Calculated properties

| Formula | Space group | System | Theory | Diffusion barrier of magnesium vacancies along the easiest route, computed with a machine-learning force field (MLFF) [eV] | ML-potential V_Mg diffusion barrier E_mig for transport in all three directions [eV] |
|---|---|---|---|---|---|
| Mg5SiAs2 | R-3m | ion: Mg, by: vacancy | the learned potential PET-MAD (on structures that it relaxed and DFT didn't) | 0.16 | 1.07 |